Simulation summary

According to DFT-PBEsol, tetragonal (P42/nmc) HfO2 with La on 3.12% of the cation sites and V on 3.12% of the cation sites (stress-free, one quasi-random Hf30LaVO64 cell) (remark: the same calculation in r2SCAN+rVV10 missed its lab check; the tetragonal cell is distorted, and is tetragonal only on average) has an energy referenced to the polar Pca21 structure of 23.7 meV per formula unit.

At the optB88-vdW on rev-vdW-DF2 geometries level, an ordered monolayer of the carboxylic acid C12H25NO2 (R-COOH → RCOO* + ½ H2, R = 11-aminoundecyl) on bare W(110) (3.54 molecules per nm², 1 per cell) (remark: this kind of calculation missed its lab check; such changes were mostly too negative; noisy by about 0.05 eV; a carboxylate has bent over, and binds through its carbon too) shows a work-function modification Δϕ due to the coating of -1.94 eV.